gadolinium-doped wurtzite AlN (16.7% of cation sites) ((0001) thin film, in-plane biaxial strain +3%, one Al₄₀Gd₈N₄₈ quasirandom supercell, homogeneous ferroelectric switching along the path through the planar h-BN-like configuration) was studied in HSE06 on r²SCAN+rVV10 geometries (remark: 4f levels left out), where its calculated band gap E_g (at the transition state) equals 2.91 eV.
Within HSE06 on r²SCAN+rVV10 geometries, rock salt AlN with compensating vacancies on 4.17% of the cation sites and compensating vacancies on 4.17% of the N sites (stress-free, Al46N46 cell) (remark: this method missed its lab check) is found to have a calculated band gap E_g (counting any defect levels) of 2.40 eV.
2D GeS (monolayer, SnS prototype) (biaxial strain: -2%, starting geometry for relaxation: polar) was studied in PBEsol (remark: not checked against measurements), where its calculated band gap E_g equals 0.90 eV.
(Zn, Nb) co-doped SrTiO₃ perovskite (1 Zn and 2 Nb on Ti sites per 4 f.u.) (most stable of the configurations tested, unstressed, P1 space group) was studied in LDA (remark: not checked against measurements), where its calculated band gap E_g equals 1.18 eV.
perovskite SrTiO₃ with 3 Sr replaced by Ba in a supercell of 4 formula units (lowest arrangement found, (111) film at 0% biaxial strain, space group Pm) was studied in r²SCAN+rVV10 (remark: not checked against measurements; for one orientation of the dopants), where its calculated band gap E_g equals 2.60 eV.
tantalum and nitrogen co-doped monoclinic Hf₀.₅Zr₀.₅O₂ (P21/c) with cation-site and anion-site dopant fractions of 3.12% and 1.56% respectively (fully relaxed, single Zr₁₆Hf₁₅TaO₆₃N SQS) was studied in HSE06 on r²SCAN+rVV10 geometries (remark: not checked against measurements), where its calculated band gap E_g (counting any defect levels) equals 4.98 eV.
wurtzite Al0.75Sc0.25N with Be on 6.25% of the cation sites and compensating vacancies on 2.08% of the N sites (stress-free, one quasi-random Al33Sc12Be3N47 cell) was studied in HSE06 on r²SCAN+rVV10 geometries (remark: this method missed its lab check), where its calculated band gap E_g (counting any defect levels) equals 3.36 eV.
sphalerite-structure Ga₀.₇₅Sc₀.₂₅N:Al (16.7 at.% of cations) (fully relaxed, single Ga₂₈Sc₁₂Al₈N₄₈ SQS) was studied in r²SCAN+rVV10 (remark: the same calculation in HSE06 missed its lab check), where its calculated band gap E_g (counting any defect levels) equals 3.07 eV.
Ruddlesden-Popper dibarium stannate (space group I4/mmm) was studied in G0W0@PBEsol on r²SCAN+rVV10 geometries (remark: not checked against measurements), where its calculated band gap E_g equals 4.64 eV.
monoclinic Hf₀.₅Zr₀.₅O₂ (P21/c) alloyed with Sn at 6.25% of the metal sites (fully relaxed, single Hf₁₅Zr₁₅Sn₂O₆₄ SQS) was studied in HSE06 on r²SCAN+rVV10 geometries (remark: not checked against measurements), where its calculated band gap E_g (counting any defect levels) equals 5.19 eV.
Within HSE06, monoclinic (P21/c) Hf0.5Zr0.5O2 with uncompensated vacancies on 1.56% of the O sites (stress-free, one quasi-random Hf16Zr16O63 cell) (remark: not checked against measurements) is found to have a calculated band gap E_g (counting any defect levels) of 2.40 eV.
Within LDA, Pbca-phase Hf₀.₅Zr₀.₅O₂:W (W on 6.25% of cation sites) with compensating cation vacancies on 3.12% of cation sites (fully relaxed, single Zr₁₅Hf₁₄W₂O₆₄ SQS) (remark: not checked against measurements) is found to have a calculated band gap E_g (counting any defect levels) of 2.29 eV.
wurtzite-structure AlN alloyed with Sc at 41.7% cation-site occupancy, Sc atoms filling entire columns along c (Al₂₈Sc₂₀N₄₈ cell at its equilibrium lattice parameters) was studied in HSE06 on r²SCAN+rVV10 geometries (remark: this method missed its lab check), where its calculated band gap E_g (counting any defect levels) equals 4.18 eV.
a 5-layer stack of WS2 in AbA CaC AbA BcB CaC stacking (sites lettered from the bottom, anions in capitals) was studied in HSE06 on r²SCAN+rVV10 geometries (remark: not checked against measurements), where its calculated band gap E_g equals 1.65 eV.
ZrO₂:(Nb,N) in the polar Pca2₁ phase, 3.12% cation-site Nb and 1.56% anion-site N (zero external stress, one special quasi-random Zr₃₁NbO₆₃N cell, domain-wall-free switching with interchange of the spacer and polar layers) was studied in HSE06 on r²SCAN+rVV10 geometries (remark: the band's highest image may be no saddle; another path to the same state is lower), where its calculated band gap E_g (at the transition state) equals 4.90 eV.
Within HSE06 on r²SCAN+rVV10 geometries, Si-substituted ZrO₂ with the tetragonal P42/nmc structure and an Si cation fraction of 6.25% (fully relaxed, single Zr₃₀Si₂O₆₄ SQS) (remark: not checked against measurements) is found to have a calculated band gap E_g (counting any defect levels) of 5.73 eV.
Within HSE06, polar orthorhombic (Pca2_1) HfO₂, Al on 6.25% of cation sites, Si on 3.12% of cation sites, compensating O vacancies on 1.56% of O sites (fully relaxed, single Hf₂₉Al₂SiO₆₃ SQS) (remark: not checked against measurements; the polar phase is strongly distorted) is found to have a calculated band gap E_g (counting any defect levels) of 5.52 eV.
Within HSE06 on r²SCAN+rVV10 geometries, monoclinic (P21/c) HfO2 with Si on 6.25% of the cation sites (clamped to the polar phase's (001) plane at +1% biaxial strain, in its own lowest orientation, one quasi-random Hf30Si2O64 cell) (remark: not checked against measurements) is found to have a calculated band gap E_g (counting any defect levels) of 5.93 eV.
HfO₂:(Sc,F) in the polar Pca2₁ phase, 12.5% cation-site Sc and 6.25% anion-site F (zero external stress, one special quasi-random Hf₂₈Sc₄O₆₀F₄ cell, domain-wall-free switching with interchange of the spacer and polar layers) was studied in HSE06 on r²SCAN+rVV10 geometries (remark: another path to the same state is lower), where its calculated band gap E_g (at the transition state) equals 6.62 eV.
Within HSE06 on r²SCAN+rVV10 geometries, sphalerite-structure Al₀.₆₇Sc₀.₃₃N:Lu (2.08 at.% of cations) (fully relaxed, single Al₃₁Sc₁₆LuN₄₈ SQS) (remark: this method missed its lab check) is found to have a calculated band gap E_g (counting any defect levels) of 3.97 eV.
B-doped layered hexagonal AlN (4.17% of cation sites, layers held flat) (film constrained in plane to the (0001) net of the wurtzite phase, equibiaxial strain 0%, alloy modeled by one Al₄₆B₂N₄₈ SQS) was studied in HSE06 on r²SCAN+rVV10 geometries (remark: this method missed its lab check), where its calculated band gap E_g (counting any defect levels) equals 4.82 eV.
Pca2₁ ZrO₂ with 6.25% Ti on the cation sites ((001) film with ε_xx = ε_yy = 0% in the film plane, one Zr₃₀Ti₂O₆₄ SQS supercell, homogeneous reversal via space group Pbcm, O atoms traversing the cation planes) was studied in HSE06 on r²SCAN+rVV10 geometries, where its calculated band gap E_g (at the transition state) equals 4.75 eV.
monoclinic ZrO₂ (P21/c) alloyed with Sc and Nb at 6.25% and 6.25% of the metal sites, respectively (fully relaxed, single Zr₂₈Sc₂Nb₂O₆₄ SQS) was studied in r²SCAN+rVV10 (remark: not checked against measurements), where its calculated band gap E_g (counting any defect levels) equals 3.55 eV.
Within HSE06 on r²SCAN+rVV10 geometries, (Mg, Hf) co-doped layered hexagonal AlN with 4.17% Mg and 4.17% Hf on the cation sites, layers held flat (fully relaxed, single Al₄₄Mg₂Hf₂N₄₈ SQS) (remark: this method missed its lab check) is found to have a calculated band gap E_g (counting any defect levels) of 4.33 eV.
Within r²SCAN+rVV10, 2D GeSe (monolayer, SnS prototype) (-2% armchair strain, transverse lattice parameter fixed, optimized from a polar starting geometry) (remark: not checked against measurements) is found to have a calculated band gap E_g of 1.42 eV.
Within r2SCAN, Ge:ZrO₂ in the antipolar Pbca phase, 6.25 cation% Ge (on a (111) polar-phase template at +2% epitaxial strain, in its own energetically favored orientation, one Zr₃₀Ge₂O₆₄ quasirandom configuration) (remark: not checked against measurements) is found to have a calculated band gap E_g (counting any defect levels) of 3.74 eV.
lanthanum-doped wurtzite Al₀.₇₅Sc₀.₂₅N (16.7% of cation sites) ((0001) film, equibiaxial strain -1%, one SQS realization (Al₂₈Sc₁₂La₈N₄₈), lowest unconstrained path found for polarization switching in 48 f.u.) was studied in HSE06 on r²SCAN+rVV10 geometries (remark: the saddle is unconfirmed), where its calculated band gap E_g (at the transition state) equals 2.94 eV.
polar orthorhombic (Pca21) HfO2 with Sr on 6.25% of the cation sites and compensating vacancies on 3.12% of the O sites, with the dopants filling adjacent cation planes in turn, normal to the polar phase's b axis (stress-free, Hf30Sr2O62 cell) was studied in HSE06 on r²SCAN+rVV10 geometries (remark: not checked against measurements), where its calculated band gap E_g (counting any defect levels) equals 4.99 eV.
Within HSE06 on r²SCAN+rVV10 geometries, wurtzite GaN with Y on 16.7% of the cation sites ((0001) film at +3% biaxial strain, one quasi-random Ga40Y8N48 cell, lowest unconstrained path found for polarization reversal in 48 formula units) is found to have a calculated band gap E_g (at the transition state) of 2.52 eV.
Within PBEsol, tetragonal (P42/nmc) HfO2 with Ca on 3.12% of the cation sites and compensating vacancies on 1.56% of the O sites (clamped to the polar phase's (111) plane at +2% biaxial strain, in its own lowest orientation, one quasi-random Hf31CaO63 cell) (remark: not checked against measurements; the tetragonal cell is distorted, and is tetragonal only on average) is found to have a calculated band gap E_g (counting any defect levels) of 4.07 eV.
Within HSE06 on r²SCAN+rVV10 geometries, a 4-layer stack of WSi2N4 in AbBcBbA BcCaCcB AbBcBbA BcCaCcB stacking (sites lettered from the bottom, anions in capitals) (remark: not checked against measurements) is found to have a calculated band gap E_g of 2.57 eV.
tetragonal (P42/nmc) Hf0.5Zr0.5O2 with Se on 3.12% of the anion sites (stress-free, one quasi-random Hf16Zr16O62Se2 cell) was studied in HSE06 (remark: not checked against measurements; the tetragonal cell is distorted, and is tetragonal only on average), where its calculated band gap E_g (counting any defect levels) equals 3.73 eV.